At the r2SCAN level, Co-for-Si substitution at the (101) twin boundary of MnP-structure NiSi (1.98 at/nm² of solute) (remark: a lower structure may exist) shows a nearest-neighbor Co-Ni distance (shortest) of 2.28 angstrom, a nearest-neighbor Co-Si distance (shortest) of 2.29 angstrom, a Bader charge on the cobalt solute of 0.06 e, an additional expansion perpendicular to the boundary plane vs. the clean boundary of 0.03 angstrom and a magnetic moment of the Co solute of 1.57 Bohr magnetons.